First-principles data

Sb₂Se₂Te, 2D slab, uniaxially strained in-plane by +2.25%, normal to a shortest lattice vector by PBE -> ionization energy 5.54 eV
SnZrS₄, 2D slab by PBEsol -> ionization energy 6.51 eV
WTe₂, 2D slab by PBE -> ionization energy 4.70 eV
PbTe, 2D slab by LDA -> ionization energy 4.59 eV
InI, 2D slab, -0.8% in-plane biaxial strain by HSEsol -> ionization energy 5.05 eV
ScBiSTe₂, 2D slab by PBEsol (remark: doubtful) -> ionization energy 5.80 eV
Hf2ZrS6, sheet, -2% biaxial strain in its plane by rev-vdW-DF2 -> ionization energy 6.39 eV
Bi₂Sb₄Se₃Te₆, 2D slab, +2% in-plane biaxial strain by PBEsol -> ionization energy 5.28 eV